Relaxed structures from a DFT study of P on C's site next to Ti on Si's site in SiC (P63mc)

They can include metastable forms and reference structures, such as a clean host or a free molecule. Learned potentials proposed many of the starting structures, and made any amorphous part.

A periodic cell (C199PSi199Ti, charge +1), relaxed in DD-r2SCAN (15.1% exact exchange):
400
Lattice="15.3472 0 0 -7.6736 13.291 0 0 0 20.0951" pbc="T T T"
Si -0.001 0 -0.002
Si 6.138 0.001 0.001
Si 9.208 0.001 0.001
Si -1.534 2.659 -0.001
Si 1.533 2.659 -0.001
Si 4.604 2.658 0.001
Si 7.673 2.659 0.001
Si 10.742 2.658 0.001
Si -3.069 5.317 0.001
Si -0.001 5.317 0
Si 3.068 5.317 0.001
Si 6.139 5.316 0.001
Si 9.207 5.316 0.001
Si -4.604 7.976 -0.001
Si -1.535 7.975 0
Si 1.534 7.975 0
Si 4.603 7.976 -0.001
Si -6.14 10.633 -0.002
Si -3.07 10.632 -0.001
Si -0.001 10.632 0.001
Si 3.069 10.632 -0.001
Si 6.139 10.633 -0.002
C -0.001 0 1.882
C 3.067 0 1.88
C 6.138 0.003 1.888
C 9.208 0.003 1.888
C 12.279 0 1.88
C -1.535 2.659 1.882
C 1.533 2.659 1.882
C 4.605 2.658 1.888
C 7.673 2.659 1.888
C 10.741 2.658 1.888
C -3.069 5.317 1.884
C -0.001 5.317 1.884
C 3.068 5.317 1.884
C 6.14 5.316 1.888
C 9.206 5.316 1.888
C -4.604 7.975 1.882
C -1.535 7.975 1.884
C 1.534 7.975 1.884
C 4.603 7.975 1.882
C 7.673 7.977 1.88
C -6.14 10.633 1.882
C -3.07 10.632 1.882
C -0.001 10.632 1.884
C 3.069 10.632 1.882
C 6.139 10.633 1.882
Si -0.001 1.772 2.508
Si 3.066 1.77 2.506
Si 6.141 1.774 2.516
Si 9.205 1.774 2.516
Si 12.28 1.77 2.506
Si -1.534 4.431 2.51
Si 1.533 4.431 2.51
Si 4.601 4.432 2.509
Si 7.673 4.427 2.516
Si 10.745 4.432 2.509
Si -3.07 7.09 2.51
Si -0.001 7.089 2.511
Si 3.068 7.09 2.51
Si 6.139 7.093 2.506
Si 9.208 7.093 2.506
Si -4.606 9.748 2.508
Si -1.536 9.747 2.51
Si 1.535 9.747 2.51
Si 4.605 9.748 2.508
Si 7.673 9.748 2.508
Si -6.141 12.405 2.509
Si -3.073 12.404 2.506
Si -0.001 12.403 2.509
Si 3.072 12.404 2.506
Si 6.139 12.405 2.509
C -0.001 1.771 4.398
C 3.064 1.769 4.393
C 6.142 1.775 4.421
C 9.204 1.775 4.421
C 12.282 1.769 4.393
C -1.535 4.43 4.401
C 1.534 4.43 4.401
C 4.602 4.432 4.399
C 7.673 4.426 4.421
C 10.744 4.432 4.399
C -3.07 7.09 4.401
C -0.001 7.089 4.401
C 3.069 7.09 4.401
C 6.139 7.095 4.393
C 9.207 7.095 4.393
C -4.606 9.748 4.398
C -1.536 9.747 4.401
C 1.535 9.747 4.401
C 4.605 9.748 4.398
C 7.673 9.749 4.399
C -6.141 12.404 4.399
C -3.076 12.403 4.393
C -0.001 12.403 4.399
C 3.075 12.403 4.393
C 6.14 12.404 4.399
Si -0.001 0 5.019
Si -1.532 2.658 5.017
Si 1.531 2.658 5.017
Si 4.59 2.657 5.006
Si 7.673 2.659 5.049
Si 10.756 2.657 5.006
Si -3.067 5.319 5.02
Si -0.001 5.317 5.021
Si 3.066 5.319 5.02
Si 6.133 5.33 5.006
Si 9.213 5.33 5.006
Si -4.604 7.979 5.017
Si -1.535 7.975 5.021
Si 1.534 7.975 5.021
Si 4.603 7.979 5.017
Si 7.673 7.98 5.017
Si -6.14 10.634 5.019
Si -3.073 10.631 5.017
Si -0.001 10.63 5.02
Si 3.072 10.631 5.017
Si 6.139 10.634 5.019
Si -4.609 13.289 5.017
Si -1.544 13.28 5.006
Si 1.543 13.28 5.006
Si 4.608 13.289 5.017
C -1.528 2.655 6.901
C 1.527 2.655 6.901
C 4.574 2.651 6.885
C 10.772 2.651 6.885
C -3.067 5.318 6.907
C -0.001 5.317 6.906
C 3.066 5.318 6.907
C 6.13 5.346 6.885
C 9.216 5.346 6.885
C -4.604 7.983 6.901
C -1.535 7.975 6.906
C 1.534 7.975 6.906
C 4.603 7.983 6.901
C 7.673 7.979 6.903
C -6.141 10.634 6.904
C -3.076 10.629 6.901
C -0.001 10.63 6.907
C 3.075 10.629 6.901
C 6.14 10.634 6.904
C -7.674 13.29 6.904
C -4.609 13.289 6.903
C -1.557 13.27 6.885
C 1.556 13.27 6.885
C 4.607 13.289 6.903
C 7.673 2.659 7.029
Si 7.673 0.765 7.497
Si 1.53 0.885 7.533
Si 4.594 0.881 7.529
Si 10.752 0.881 7.529
Si 13.816 0.885 7.533
Si -0.001 3.545 7.532
Si 3.045 3.546 7.534
Si 12.301 3.546 7.534
Si 6.033 3.606 7.497
Si 9.313 3.606 7.497
Si -1.532 6.205 7.535
Si 1.531 6.205 7.535
Si 4.59 6.223 7.534
Si 7.673 6.214 7.529
Si 10.756 6.223 7.534
Si -3.07 8.861 7.532
Si -0.001 8.857 7.535
Si 3.069 8.861 7.532
Si 6.138 8.865 7.533
Si 9.209 8.865 7.533
Si -4.608 11.517 7.533
Si -1.546 11.498 7.534
Si 1.545 11.498 7.534
Si 4.607 11.517 7.533
Si 7.673 11.519 7.534
Ti 7.673 2.659 9.332
C 7.673 0.688 9.369
C 1.531 0.885 9.425
C 4.601 0.885 9.422
C 10.745 0.885 9.422
C 13.815 0.885 9.425
C -0.001 3.547 9.421
C 3.032 3.545 9.423
C 12.314 3.545 9.423
C 5.966 3.644 9.369
C 9.38 3.644 9.369
C -1.531 6.205 9.425
C 1.53 6.205 9.425
C 4.585 6.235 9.423
C 7.673 6.206 9.422
C 10.761 6.235 9.423
C -3.068 8.86 9.422
C -0.001 8.857 9.425
C 3.067 8.86 9.421
C 6.138 8.865 9.425
C 9.209 8.865 9.425
C -4.607 11.517 9.425
C -1.553 11.487 9.423
C 1.552 11.487 9.423
C 4.606 11.517 9.425
C 7.673 11.519 9.425
Si -1.517 2.657 10.047
Si 1.516 2.657 10.047
Si 4.554 2.66 10.044
Si 10.792 2.66 10.044
Si -3.062 5.322 10.045
Si -0.001 5.318 10.046
Si 3.061 5.322 10.045
Si 6.113 5.36 10.044
Si 9.233 5.36 10.044
Si -4.597 7.991 10.047
Si -1.534 7.975 10.046
Si 1.533 7.975 10.046
Si 4.596 7.991 10.047
Si 7.673 7.985 10.046
Si -3.08 10.618 10.047
Si -0.001 10.624 10.045
Si 3.079 10.618 10.047
Si 6.141 10.635 10.048
Si 9.205 10.635 10.048
Si -1.559 13.248 10.044
Si 1.558 13.248 10.044
Si -4.613 13.287 10.046
Si 4.612 13.287 10.046
Si 7.673 13.289 10.048
P 7.673 2.659 11.719
C -0.001 0 11.932
C -1.518 2.659 11.932
C 1.517 2.659 11.932
C 4.547 2.66 11.932
C 10.799 2.66 11.932
C -3.066 5.319 11.931
C -0.001 5.319 11.93
C 3.065 5.319 11.931
C 6.109 5.365 11.932
C 9.237 5.365 11.932
C -4.595 7.99 11.932
C -1.534 7.974 11.93
C 1.533 7.974 11.93
C 4.594 7.99 11.932
C 7.673 7.983 11.933
C -6.14 10.634 11.932
C -3.078 10.618 11.932
C -0.001 10.628 11.931
C 3.077 10.618 11.932
C 6.139 10.634 11.932
C -1.562 13.242 11.932
C 1.561 13.242 11.932
C -4.611 13.288 11.933
C 4.61 13.288 11.933
Si 5.969 1.675 12.605
Si 9.377 1.675 12.605
Si -0.001 1.77 12.565
Si 3.028 1.77 12.564
Si 12.318 1.77 12.564
Si -1.53 4.432 12.561
Si 1.529 4.432 12.561
Si 4.591 4.438 12.569
Si 10.755 4.438 12.569
Si 7.673 4.627 12.605
Si -3.066 7.093 12.561
Si -0.001 7.089 12.56
Si 3.065 7.093 12.561
Si 6.12 7.125 12.564
Si 9.226 7.125 12.564
Si -4.606 9.748 12.565
Si -1.537 9.742 12.561
Si 1.536 9.742 12.561
Si 4.605 9.748 12.565
Si 7.673 9.753 12.562
Si -6.145 12.402 12.562
Si -3.093 12.371 12.564
Si -0.001 12.391 12.569
Si 3.091 12.371 12.564
Si 6.144 12.402 12.562
C -0.001 7.089 14.45
C -0.001 1.771 14.454
C 3.061 1.771 14.453
C 6.118 1.761 14.465
C 9.228 1.761 14.465
C 12.285 1.771 14.453
C -1.535 4.431 14.451
C 1.534 4.431 14.451
C 4.604 4.431 14.456
C 10.743 4.431 14.456
C 7.673 4.454 14.465
C -3.07 7.09 14.451
C 3.069 7.09 14.451
C 6.136 7.096 14.453
C 9.21 7.096 14.453
C -4.606 9.748 14.454
C -1.536 9.747 14.451
C 1.535 9.747 14.451
C 4.605 9.748 14.454
C 7.673 9.749 14.452
C -6.141 12.404 14.452
C -3.075 12.4 14.453
C -0.001 12.405 14.456
C 3.074 12.4 14.453
C 6.14 12.404 14.452
Si -0.001 0 15.075
Si -1.531 2.66 15.077
Si 1.53 2.66 15.077
Si 4.588 2.661 15.086
Si 7.673 2.659 15.051
Si 10.758 2.661 15.086
Si -3.066 5.319 15.075
Si -0.001 5.318 15.073
Si 3.065 5.319 15.075
Si 6.129 5.329 15.086
Si 9.218 5.329 15.086
Si -4.601 7.978 15.077
Si -1.534 7.974 15.073
Si 1.533 7.974 15.073
Si 4.6 7.978 15.077
Si 7.673 7.98 15.076
Si -6.14 10.634 15.075
Si -3.071 10.629 15.077
Si -0.001 10.629 15.075
Si 3.07 10.629 15.077
Si 6.139 10.634 15.075
Si -4.609 13.289 15.076
Si -1.541 13.277 15.086
Si 1.54 13.277 15.086
Si 4.608 13.289 15.076
C 7.673 2.659 16.94
C -0.001 0 16.957
C 3.068 0 16.958
C 12.278 0 16.957
C -1.535 2.66 16.959
C 1.534 2.66 16.959
C 4.601 2.659 16.962
C 10.746 2.659 16.962
C -3.069 5.317 16.958
C -0.001 5.317 16.956
C 3.068 5.317 16.958
C 6.136 5.319 16.962
C 9.21 5.319 16.962
C -4.604 7.975 16.959
C -1.535 7.975 16.956
C 1.534 7.975 16.956
C 4.602 7.975 16.959
C 7.673 7.976 16.958
C -6.14 10.633 16.957
C -3.07 10.632 16.959
C -0.001 10.632 16.958
C 3.068 10.632 16.959
C 6.139 10.633 16.957
C -1.536 13.288 16.962
C 1.535 13.288 16.962
Si 1.533 0.887 17.586
Si 4.601 0.885 17.588
Si 7.673 0.887 17.583
Si 10.745 0.885 17.588
Si 13.813 0.887 17.586
Si -0.001 3.546 17.587
Si 3.066 3.546 17.59
Si 6.138 3.545 17.583
Si 9.208 3.545 17.583
Si 12.28 3.546 17.59
Si -1.534 6.204 17.586
Si 1.533 6.204 17.586
Si 4.601 6.204 17.59
Si 7.673 6.205 17.588
Si 10.745 6.204 17.59
Si -3.069 8.86 17.587
Si -0.001 8.86 17.586
Si 3.068 8.86 17.587
Si 6.138 8.862 17.586
Si 9.208 8.862 17.586
Si -4.605 11.518 17.586
Si -1.535 11.516 17.59
Si 1.534 11.516 17.59
Si 4.604 11.518 17.586
Si 7.673 11.519 17.585
C 1.534 0.887 19.474
C 4.603 0.886 19.476
C 7.673 0.888 19.474
C 10.743 0.886 19.476
C 13.812 0.887 19.474
C -0.001 3.546 19.475
C 3.069 3.545 19.478
C 6.14 3.544 19.474
C 9.206 3.544 19.474
C 12.277 3.545 19.478
C -1.535 6.203 19.475
C 1.534 6.203 19.475
C 4.604 6.202 19.478
C 7.673 6.203 19.476
C 10.742 6.202 19.478
C -3.069 8.861 19.475
C -0.001 8.861 19.475
C 3.068 8.861 19.475
C 6.138 8.861 19.474
C 9.208 8.861 19.474
C -4.605 11.519 19.474
C -1.535 11.52 19.478
C 1.534 11.52 19.478
C 4.603 11.519 19.474
C 7.673 11.519 19.474
Si 3.067 0 20.093
Si 12.279 0 20.093
Si 7.673 7.977 20.093

A periodic cell (C199PSi199Ti, net moment 1 μB), relaxed in DD-r2SCAN (15.1% exact exchange):
400
Lattice="15.3472 0 0 -7.6736 13.291 0 0 0 20.0951" pbc="T T T"
Si 0 0 -0.001
Si 3.068 -0.001 -0.002
Si 6.139 0.001 0.001
Si 9.208 0.001 0.001
Si -1.534 2.659 -0.001
Si 1.533 2.659 0
Si 4.604 2.658 0.001
Si 7.673 2.659 0.001
Si 10.742 2.658 0.001
Si -3.069 5.317 0.002
Si -0.001 5.317 0.001
Si 3.067 5.318 0.002
Si 6.139 5.316 0.001
Si 9.207 5.316 0.001
Si -4.604 7.975 0
Si -1.535 7.975 0.001
Si 1.534 7.975 0.001
Si 4.603 7.976 0
Si 7.673 7.976 -0.002
Si -6.139 10.633 -0.001
Si -3.07 10.632 0
Si 0 10.632 0.002
Si 3.069 10.632 -0.001
Si 6.139 10.633 -0.001
C 0 0 1.881
C 3.068 -0.001 1.879
C 6.139 0.002 1.886
C 9.208 0.002 1.885
C 12.28 -0.001 1.878
C -1.534 2.659 1.88
C 1.533 2.659 1.881
C 4.605 2.658 1.885
C 7.673 2.658 1.885
C 10.741 2.657 1.885
C -3.069 5.317 1.883
C 0 5.317 1.884
C 3.068 5.317 1.883
C 6.14 5.316 1.885
C 9.206 5.316 1.886
C -4.604 7.975 1.881
C -1.535 7.975 1.884
C 1.534 7.975 1.884
C 4.603 7.976 1.881
C 7.673 7.977 1.879
C -6.139 10.633 1.881
C -3.07 10.632 1.881
C 0 10.632 1.883
C 3.069 10.632 1.88
C 6.139 10.633 1.881
Si 0 1.771 2.509
Si 3.066 1.77 2.506
Si 6.142 1.775 2.518
Si 9.205 1.774 2.518
Si 12.28 1.77 2.506
Si -1.535 4.43 2.512
Si 1.534 4.431 2.512
Si 4.602 4.432 2.51
Si 7.673 4.426 2.518
Si 10.744 4.431 2.511
Si -3.069 7.089 2.512
Si 0 7.089 2.513
Si 3.069 7.089 2.512
Si 6.139 7.092 2.506
Si 9.208 7.092 2.507
Si -4.605 9.747 2.51
Si -1.535 9.747 2.512
Si 1.535 9.747 2.512
Si 4.605 9.747 2.509
Si 7.674 9.748 2.51
Si -6.14 12.405 2.51
Si -3.072 12.404 2.507
Si 0 12.404 2.511
Si 3.073 12.404 2.506
Si 6.14 12.405 2.509
C 0 1.77 4.397
C 3.063 1.768 4.391
C 6.142 1.775 4.415
C 9.205 1.774 4.414
C 12.284 1.768 4.39
C -1.535 4.43 4.401
C 1.534 4.43 4.401
C 4.601 4.432 4.397
C 7.673 4.426 4.414
C 10.744 4.431 4.397
C -3.07 7.089 4.401
C 0 7.089 4.402
C 3.069 7.089 4.401
C 6.139 7.096 4.391
C 9.208 7.095 4.392
C -4.605 9.748 4.397
C -1.535 9.747 4.401
C 1.535 9.747 4.401
C 4.606 9.748 4.397
C 7.674 9.748 4.399
C -6.14 12.404 4.399
C -3.075 12.402 4.392
C 0 12.404 4.397
C 3.077 12.402 4.39
C 6.141 12.404 4.398
Si 0 -0.001 5.02
Si -1.533 2.656 5.018
Si 1.532 2.656 5.018
Si 4.592 2.656 5.007
Si 10.755 2.654 5.009
Si -3.069 5.317 5.023
Si -0.001 5.316 5.023
Si 3.068 5.317 5.023
Si 6.135 5.328 5.007
Si 9.211 5.326 5.01
Si -4.605 7.977 5.019
Si -1.535 7.975 5.023
Si 1.534 7.975 5.023
Si 4.604 7.978 5.019
Si 7.674 7.978 5.019
Si -6.139 10.633 5.021
Si -3.072 10.632 5.019
Si 0 10.633 5.023
Si 3.072 10.632 5.019
Si 6.14 10.633 5.02
Si -4.607 13.289 5.019
Si -1.542 13.284 5.011
Si 1.544 13.282 5.009
Si 4.608 13.289 5.018
Si 7.675 2.657 5.064
C 3.066 -0.001 6.903
C 10.773 2.649 6.876
C -1.528 2.655 6.9
C 1.528 2.655 6.901
C 4.575 2.652 6.879
C -3.068 5.317 6.907
C -0.001 5.316 6.906
C 3.067 5.318 6.908
C 6.13 5.345 6.879
C 9.214 5.344 6.881
C -4.603 7.981 6.901
C -1.535 7.975 6.906
C 1.535 7.975 6.906
C 4.603 7.982 6.901
C 7.673 7.978 6.903
C -6.14 10.633 6.904
C -3.075 10.629 6.901
C 0 10.632 6.907
C 3.076 10.628 6.9
C 6.141 10.633 6.904
C -7.673 13.289 6.904
C -1.556 13.273 6.881
C 1.558 13.27 6.876
C 4.609 13.288 6.902
C 7.681 2.653 6.999
Si 7.675 0.781 7.514
Si 1.533 0.885 7.533
Si 4.602 0.884 7.528
Si 10.748 0.883 7.526
Si 13.815 0.885 7.533
Si -0.001 3.543 7.533
Si 3.051 3.544 7.535
Si 12.293 3.542 7.535
Si 6.049 3.596 7.497
Si 9.301 3.596 7.513
Si -1.534 6.203 7.535
Si 1.532 6.204 7.536
Si 4.595 6.219 7.536
Si 7.674 6.205 7.528
Si 10.75 6.216 7.537
Si -3.071 8.861 7.533
Si 0 8.86 7.535
Si 3.07 8.862 7.533
Si 6.139 8.863 7.533
Si 9.209 8.862 7.533
Si -4.606 11.518 7.533
Si -1.543 11.507 7.537
Si 1.545 11.507 7.535
Si 4.607 11.517 7.533
Si 7.674 11.519 7.534
C 7.683 0.644 9.339
C 9.425 3.657 9.34
C 1.532 0.884 9.425
C 4.606 0.886 9.421
C 10.747 0.884 9.421
C 13.818 0.884 9.425
Ti 7.627 2.689 9.396
C 0 3.546 9.422
C 3.022 3.543 9.425
C 12.324 3.542 9.425
C 5.914 3.673 9.35
C -1.531 6.205 9.425
C 1.53 6.205 9.425
C 4.582 6.244 9.425
C 7.675 6.2 9.421
C 10.764 6.24 9.425
C -3.068 8.86 9.422
C 0 8.856 9.425
C 3.068 8.86 9.422
C 6.139 8.864 9.425
C 9.209 8.864 9.425
C -4.607 11.517 9.425
C -1.557 11.482 9.425
C 1.56 11.48 9.425
C 4.609 11.516 9.425
C 7.674 11.518 9.425
Si -1.517 2.657 10.045
Si 1.515 2.657 10.046
Si 4.554 2.664 10.041
Si 10.785 2.669 10.036
Si -3.064 5.319 10.041
Si -0.001 5.317 10.044
Si 3.062 5.321 10.042
Si 9.24 5.335 10.035
Si 6.109 5.356 10.041
Si -4.596 7.989 10.045
Si -1.534 7.975 10.044
Si 1.534 7.975 10.044
Si 4.595 7.993 10.046
Si 7.675 7.976 10.044
Si -6.14 10.634 10.046
Si -3.078 10.618 10.045
Si 0.001 10.627 10.041
Si 3.079 10.618 10.045
Si 6.142 10.634 10.046
Si -7.673 13.288 10.046
Si -4.605 13.289 10.044
Si -1.535 13.254 10.034
Si 1.546 13.25 10.035
Si 4.608 13.289 10.043
P 7.664 2.665 11.746
C 0 -0.001 11.933
C -1.517 2.658 11.932
C 1.515 2.658 11.933
C 4.545 2.66 11.935
C 10.8 2.658 11.933
C -3.066 5.318 11.93
C -0.001 5.318 11.93
C 3.065 5.319 11.931
C 6.108 5.367 11.935
C 9.238 5.364 11.932
C -4.595 7.99 11.932
C -1.534 7.974 11.93
C 1.533 7.974 11.93
C 4.594 7.991 11.933
C 7.674 7.982 11.933
C -6.139 10.633 11.932
C -3.078 10.617 11.932
C 0 10.629 11.93
C 3.078 10.618 11.932
C 6.14 10.633 11.933
C -1.561 13.242 11.931
C 1.563 13.242 11.933
C -4.611 13.287 11.933
C 4.611 13.287 11.933
Si 5.97 1.674 12.61
Si 9.373 1.677 12.602
Si -0.001 1.77 12.564
Si 3.03 1.771 12.563
Si 12.315 1.77 12.562
Si -1.532 4.431 12.559
Si 1.53 4.431 12.559
Si 4.594 4.436 12.568
Si 10.752 4.435 12.565
Si 7.674 4.626 12.611
Si -3.067 7.091 12.558
Si 0 7.089 12.557
Si 3.066 7.092 12.559
Si 6.12 7.124 12.563
Si 9.227 7.121 12.56
Si -4.605 9.748 12.564
Si -1.536 9.743 12.558
Si 1.536 9.744 12.559
Si 4.605 9.749 12.564
Si 7.674 9.752 12.56
Si -6.143 12.402 12.56
Si -3.088 12.373 12.56
Si 0.001 12.395 12.565
Si 3.09 12.374 12.562
Si 6.143 12.402 12.56
C 0 7.089 14.449
C -0.001 1.771 14.455
C 3.06 1.771 14.455
C 6.113 1.759 14.475
C 9.228 1.761 14.468
C 12.285 1.771 14.454
C -1.535 4.43 14.451
C 1.533 4.43 14.451
C 4.603 4.431 14.458
C 10.742 4.431 14.457
C 7.672 4.46 14.475
C -3.07 7.089 14.451
C 3.069 7.09 14.451
C 6.135 7.098 14.455
C 9.211 7.097 14.453
C -4.605 9.748 14.454
C -1.535 9.747 14.451
C 1.535 9.747 14.451
C 4.605 9.748 14.455
C 7.673 9.749 14.451
C -6.141 12.404 14.451
C -3.075 12.399 14.453
C -0.001 12.406 14.457
C 3.074 12.399 14.454
C 6.14 12.404 14.451
Si 0 -0.001 15.073
Si -1.532 2.659 15.076
Si 1.529 2.659 15.076
Si 4.587 2.661 15.088
Si 7.671 2.66 15.05
Si 10.756 2.661 15.085
Si -3.067 5.318 15.073
Si -0.001 5.318 15.071
Si 3.066 5.319 15.074
Si 6.128 5.33 15.088
Si 9.217 5.329 15.087
Si -4.602 7.978 15.075
Si -1.534 7.975 15.071
Si 1.533 7.975 15.071
Si 4.601 7.979 15.076
Si 7.673 7.98 15.074
Si -6.14 10.633 15.073
Si -3.071 10.629 15.075
Si 0 10.63 15.073
Si 3.07 10.63 15.076
Si 6.139 10.634 15.073
Si -4.609 13.289 15.074
Si -1.541 13.277 15.087
Si 1.539 13.278 15.085
Si 4.608 13.289 15.074
C 7.673 2.659 16.942
C 0 0 16.956
C 3.068 0 16.957
C 12.278 0 16.957
C -1.535 2.66 16.959
C 1.533 2.66 16.959
C 4.599 2.66 16.965
C 10.746 2.659 16.963
C -3.069 5.317 16.958
C -0.001 5.317 16.956
C 3.067 5.318 16.958
C 6.135 5.32 16.965
C 9.211 5.32 16.964
C -4.603 7.975 16.958
C -1.535 7.975 16.955
C 1.534 7.975 16.956
C 4.602 7.975 16.959
C 7.673 7.976 16.957
C -6.139 10.633 16.956
C -3.069 10.632 16.958
C -0.001 10.632 16.958
C 3.068 10.632 16.958
C 6.139 10.633 16.956
C -1.536 13.287 16.964
C 1.535 13.288 16.963
Si 1.533 0.887 17.585
Si 4.602 0.885 17.589
Si 7.673 0.887 17.583
Si 10.744 0.885 17.588
Si 13.813 0.887 17.585
Si -0.001 3.546 17.586
Si 3.066 3.547 17.59
Si 6.138 3.545 17.584
Si 9.207 3.545 17.583
Si 12.28 3.546 17.589
Si -1.534 6.203 17.585
Si 1.533 6.204 17.585
Si 4.6 6.205 17.59
Si 7.673 6.205 17.589
Si 10.746 6.204 17.59
Si -3.069 8.86 17.586
Si -0.001 8.86 17.585
Si 3.067 8.861 17.586
Si 6.138 8.862 17.585
Si 9.209 8.862 17.585
Si -4.605 11.518 17.585
Si -1.535 11.516 17.59
Si 1.534 11.516 17.589
Si 4.604 11.518 17.585
Si 7.673 11.519 17.585
C 1.534 0.887 19.473
C 4.603 0.886 19.476
C 7.673 0.888 19.473
C 10.743 0.886 19.475
C 13.813 0.887 19.473
C 0 3.546 19.474
C 3.069 3.545 19.478
C 6.14 3.544 19.474
C 9.207 3.544 19.473
C 12.277 3.545 19.477
C -1.535 6.203 19.474
C 1.534 6.203 19.474
C 4.603 6.203 19.478
C 7.673 6.203 19.476
C 10.743 6.203 19.477
C -3.069 8.86 19.474
C 0 8.861 19.474
C 3.068 8.86 19.474
C 6.138 8.861 19.473
C 9.209 8.861 19.473
C -4.604 11.518 19.473
C -1.535 11.519 19.477
C 1.534 11.519 19.477
C 4.604 11.518 19.473
C 7.673 11.519 19.473
Si 12.279 -0.001 20.093
